Compound & Case & Method & Remark & Result \\
\hline
isolated neutral Sc–Bi atom pair & lowest state found, E(AB) − E(A) − E(B) & scalar-relativistic MP2 & not checked against measurements; lacks spin-orbit coupling, which matters here & two-body interaction energy at 1.8 Å separation 8.201 eV; two-body interaction energy at 2 Å separation 1.991 eV; two-body interaction energy at 2.2 Å separation -0.725 eV; two-body interaction energy at 2.4 Å separation -1.719 eV \\
isolated neutral Sb–Ba atom pair & lowest state found, E(AB) − E(A) − E(B) & scalar-relativistic Hartree-Fock & not checked against measurements & two-body interaction energy at 2.4 Å separation 2.488 eV; two-body interaction energy at 2.6 Å separation 1.089 eV \\
isolated neutral Ar–Sn atom pair & lowest state found, E(AB) − E(A) − E(B) & scalar-relativistic MP2 & not checked against measurements & two-body interaction energy at 0.25 Å separation 9402.2 eV; two-body interaction energy at 0.3 Å separation 6282.3 eV; two-body interaction energy at 0.35 Å separation 4253.9 eV; two-body interaction energy at 0.4 Å separation 2987.8 eV; two-body interaction energy at 0.45 Å separation 2172.0 eV; two-body interaction energy at 0.5 Å separation 1623.8 eV \\
isolated neutral Be–P atom pair & lowest state found, E(AB) − E(A) − E(B) & scalar-relativistic PBE0 & not checked against measurements & two-body interaction energy at 1.3 Å separation 5.692 eV; two-body interaction energy at 1.4 Å separation 3.012 eV; two-body interaction energy at 1.5 Å separation 0.992 eV; two-body interaction energy at 1.6 Å separation -0.256 eV; two-body interaction energy at 1.8 Å separation -1.294 eV \\
isolated neutral W–Hg atom pair & lowest state found, E(AB) − E(A) − E(B) & scalar-relativistic CCSD(T) & not checked against measurements; lacks spin-orbit coupling, which matters here; less sure, as one determinant describes the pair poorly & two-body interaction energy at 1.8 Å separation 11.74 eV \\
an isolated pair of neutral Y and Ag atoms & lowest electronic state found, relative to the separate atoms & scalar-relativistic LDA & not checked against measurements & two-body interaction energy at 2.2 Å separation -1.312 eV; two-body interaction energy at 2.4 Å separation -2.110 eV \\
isolated neutral Ni–Mo atom pair & lowest state found, E(AB) − E(A) − E(B) & scalar-relativistic ωB97M-V & not checked against measurements & two-body interaction energy at 2 Å separation -0.263 eV; two-body interaction energy at 2.2 Å separation -1.091 eV \\
isolated neutral As–Tc atom pair & lowest state found, E(AB) − E(A) − E(B) & scalar-relativistic PBE0 & not checked against measurements & two-body interaction energy at 0.7 Å separation 653.1 eV; two-body interaction energy at 0.8 Å separation 398.5 eV; two-body interaction energy at 0.9 Å separation 251.9 eV; two-body interaction energy at 1 Å separation 160.8 eV; two-body interaction energy at 1.1 Å separation 102.6 eV; two-body interaction energy at 1.2 Å separation 64.89 eV \\
isolated neutral Ca–Nb atom pair & lowest state found, E(AB) − E(A) − E(B) & scalar-relativistic LDA & not checked against measurements & two-body interaction energy at 2 Å separation -0.170 eV; two-body interaction energy at 2.2 Å separation -1.149 eV; two-body interaction energy at 2.4 Å separation -1.636 eV \\
isolated neutral C–Rb atom pair & lowest state found, E(AB) − E(A) − E(B) & scalar-relativistic r²SCAN & not checked against measurements & two-body interaction energy at 0.9 Å separation 72.21 eV; two-body interaction energy at 1 Å separation 44.67 eV; two-body interaction energy at 1.1 Å separation 27.76 eV; two-body interaction energy at 1.2 Å separation 17.43 eV; two-body interaction energy at 1.3 Å separation 11.10 eV; two-body interaction energy at 1.4 Å separation 7.142 eV \\
isolated neutral Mg–Cd atom pair & lowest state found, E(AB) − E(A) − E(B) & scalar-relativistic LDA & not checked against measurements & two-body interaction energy at 1.1 Å separation 64.86 eV; two-body interaction energy at 1.2 Å separation 42.39 eV; two-body interaction energy at 1.3 Å separation 28.44 eV; two-body interaction energy at 1.4 Å separation 19.59 eV; two-body interaction energy at 1.5 Å separation 13.76 eV; two-body interaction energy at 1.6 Å separation 9.760 eV \\
isolated neutral Y–Ir atom pair & lowest state found, E(AB) − E(A) − E(B) & scalar-relativistic MP2 & not checked against measurements; less sure, as one determinant describes the pair poorly & two-body interaction energy at 0.8 Å separation 633.2 eV \\
isolated neutral Kr–Rh atom pair & lowest state found, E(AB) − E(A) − E(B) & scalar-relativistic ωB97M-V & not checked against measurements & two-body interaction energy at 2.2 Å separation 0.193 eV; two-body interaction energy at 2.4 Å separation -0.226 eV; two-body interaction energy at 2.6 Å separation -0.299 eV; two-body interaction energy at 2.8 Å separation -0.260 eV; two-body interaction energy at 3 Å separation -0.198 eV \\
an isolated pair of neutral Ca and Zn atoms & lowest electronic state found, relative to the separate atoms & scalar-relativistic Hartree-Fock & not checked against measurements & two-body interaction energy at 3 Å separation 0.517 eV; two-body interaction energy at 3.25 Å separation 0.302 eV \\
an isolated pair of neutral N and Ca atoms & lowest electronic state found, relative to the separate atoms & scalar-relativistic Hartree-Fock & not checked against measurements & two-body interaction energy at 0.1 Å separation 10352.2 eV; two-body interaction energy at 0.125 Å separation 7276.0 eV; two-body interaction energy at 0.15 Å separation 5374.7 eV; two-body interaction energy at 0.2 Å separation 3184.3 eV; two-body interaction energy at 0.25 Å separation 2008.3 eV; two-body interaction energy at 0.3 Å separation 1332.4 eV \\
isolated neutral F–Al atom pair & lowest state found, E(AB) − E(A) − E(B) & scalar-relativistic Hartree-Fock & not checked against measurements & two-body interaction energy at 0.35 Å separation 818.3 eV; two-body interaction energy at 0.4 Å separation 575.9 eV; two-body interaction energy at 0.45 Å separation 417.0 eV; two-body interaction energy at 0.5 Å separation 310.6 eV; two-body interaction energy at 0.6 Å separation 187.2 eV; two-body interaction energy at 0.7 Å separation 124.3 eV \\
an isolated pair of neutral Kr and Tl atoms & lowest electronic state found, relative to the separate atoms & scalar-relativistic Hartree-Fock & not checked against measurements & two-body interaction energy at 0.35 Å separation 9970.8 eV; two-body interaction energy at 0.4 Å separation 6892.7 eV; two-body interaction energy at 0.45 Å separation 4861.0 eV; two-body interaction energy at 0.5 Å separation 3460.3 eV; two-body interaction energy at 0.6 Å separation 1873.6 eV; two-body interaction energy at 0.7 Å separation 1100.5 eV \\
isolated neutral Cu–In atom pair & lowest state found, E(AB) − E(A) − E(B) & scalar-relativistic ωB97M-V & not checked against measurements & two-body interaction energy at 1.3 Å separation 40.42 eV; two-body interaction energy at 1.4 Å separation 25.51 eV; two-body interaction energy at 1.5 Å separation 16.02 eV; two-body interaction energy at 1.6 Å separation 9.658 eV; two-body interaction energy at 1.8 Å separation 2.756 eV; two-body interaction energy at 2 Å separation -0.234 eV \\
isolated neutral H–Lu atom pair & lowest state found, E(AB) − E(A) − E(B) & scalar-relativistic Hartree-Fock & not checked against measurements & two-body interaction energy at 0.3 Å separation 483.0 eV; two-body interaction energy at 0.35 Å separation 329.3 eV; two-body interaction energy at 0.4 Å separation 233.2 eV; two-body interaction energy at 0.45 Å separation 169.3 eV; two-body interaction energy at 0.5 Å separation 125.1 eV; two-body interaction energy at 0.6 Å separation 70.95 eV \\
an isolated pair of neutral F and Mg atoms & lowest electronic state found, relative to the separate atoms & scalar-relativistic LDA & not checked against measurements; the basis may hold a barely bound electron too tightly & two-body interaction energy at 0.125 Å separation 5758.0 eV \\
isolated neutral He–B atom pair & lowest state found, E(AB) − E(A) − E(B) & scalar-relativistic r²SCAN & not checked against measurements & two-body interaction energy at 0.6 Å separation 23.54 eV; two-body interaction energy at 0.7 Å separation 13.46 eV; two-body interaction energy at 0.8 Å separation 8.129 eV; two-body interaction energy at 0.9 Å separation 5.342 eV; two-body interaction energy at 1 Å separation 3.790 eV; two-body interaction energy at 1.1 Å separation 2.764 eV \\
isolated neutral Be–Ti atom pair & lowest state found, E(AB) − E(A) − E(B) & scalar-relativistic r²SCAN & not checked against measurements & two-body interaction energy at 0.3 Å separation 876.6 eV; two-body interaction energy at 0.35 Å separation 603.1 eV; two-body interaction energy at 0.4 Å separation 430.2 eV; two-body interaction energy at 0.45 Å separation 317.4 eV; two-body interaction energy at 0.5 Å separation 241.0 eV \\
isolated neutral C–Re atom pair & lowest state found, E(AB) − E(A) − E(B) & scalar-relativistic MP2 & not checked against measurements & two-body interaction energy at 0.5 Å separation 681.2 eV; two-body interaction energy at 0.6 Å separation 377.4 eV; two-body interaction energy at 0.7 Å separation 214.6 eV \\
isolated neutral Ar–Ta atom pair & lowest state found, E(AB) − E(A) − E(B) & scalar-relativistic Hartree-Fock & not checked against measurements & two-body interaction energy at 0.7 Å separation 579.3 eV; two-body interaction energy at 0.8 Å separation 357.9 eV; two-body interaction energy at 0.9 Å separation 226.3 eV \\
isolated neutral V–Ge atom pair & lowest state found, E(AB) − E(A) − E(B) & scalar-relativistic MP2 & not checked against measurements & two-body interaction energy at 0.6 Å separation 667.3 eV; two-body interaction energy at 0.7 Å separation 396.2 eV; two-body interaction energy at 0.8 Å separation 248.8 eV; two-body interaction energy at 0.9 Å separation 157.9 eV; two-body interaction energy at 1 Å separation 101.1 eV; two-body interaction energy at 1.1 Å separation 62.39 eV \\
an isolated pair of neutral Cl and Br atoms & lowest electronic state found, relative to the separate atoms & scalar-relativistic LDA & not checked against measurements & two-body interaction energy at 1.8 Å separation -1.695 eV; two-body interaction energy at 2 Å separation -3.196 eV \\
an isolated pair of neutral Sr and I atoms & lowest electronic state found, relative to the separate atoms & scalar-relativistic r²SCAN & not checked against measurements & two-body interaction energy at 0.8 Å separation 613.6 eV; two-body interaction energy at 0.9 Å separation 390.5 eV; two-body interaction energy at 1 Å separation 260.5 eV; two-body interaction energy at 1.1 Å separation 179.4 eV; two-body interaction energy at 1.2 Å separation 125.1 eV; two-body interaction energy at 1.3 Å separation 87.90 eV \\
isolated neutral Ca–Bi atom pair & lowest state found, E(AB) − E(A) − E(B) & scalar-relativistic ωB97M-V & not checked against measurements; lacks spin-orbit coupling, which matters here & two-body interaction energy at 1.8 Å separation 10.77 eV; two-body interaction energy at 2 Å separation 4.986 eV; two-body interaction energy at 2.2 Å separation 2.070 eV; two-body interaction energy at 2.4 Å separation 0.486 eV; two-body interaction energy at 2.6 Å separation -0.354 eV \\
isolated neutral Ti–Mn atom pair & lowest state found, E(AB) − E(A) − E(B) & scalar-relativistic MP2 & not checked against measurements & two-body interaction energy at 0.6 Å separation 527.1 eV; two-body interaction energy at 0.7 Å separation 277.4 eV; two-body interaction energy at 0.8 Å separation 151.1 eV; two-body interaction energy at 0.9 Å separation 83.97 eV \\
isolated neutral V–Kr atom pair & lowest state found, E(AB) − E(A) − E(B) & scalar-relativistic CCSD(T) & not checked against measurements & two-body interaction energy at 0.9 Å separation 196.3 eV; two-body interaction energy at 1 Å separation 127.0 eV; two-body interaction energy at 1.1 Å separation 84.06 eV; two-body interaction energy at 1.2 Å separation 56.64 eV; two-body interaction energy at 1.3 Å separation 38.41 eV; two-body interaction energy at 1.4 Å separation 26.30 eV \\
isolated neutral Cl–Ar atom pair & lowest state found, E(AB) − E(A) − E(B) & scalar-relativistic Hartree-Fock & not checked against measurements & two-body interaction energy at 0.15 Å separation 10772.8 eV; two-body interaction energy at 0.2 Å separation 6189.5 eV; two-body interaction energy at 0.25 Å separation 3936.6 eV; two-body interaction energy at 0.3 Å separation 2731.2 eV; two-body interaction energy at 0.35 Å separation 1903.6 eV; two-body interaction energy at 0.4 Å separation 1350.9 eV \\
an isolated pair of neutral Ba and Hf atoms & lowest electronic state found, relative to the separate atoms & scalar-relativistic ωB97M-V & not checked against measurements & two-body interaction energy at 0.9 Å separation 482.1 eV; two-body interaction energy at 1 Å separation 309.5 eV \\